Cu substituting for Rh (site 2 of 3) in La2ScRh4Si3 [C222] (1 in 12) was studied in HSE03, where its electronic DOS in a window of about ±0.4 eV centered on the Fermi energy equals 0.493 states/eV per atom.
Within HISS, orthorhombic Al10CuNiMo4 [Pmmm] is found to have an electronic DOS in a window of about ±0.4 eV centered on the Fermi energy of 0.207 states/eV per atom.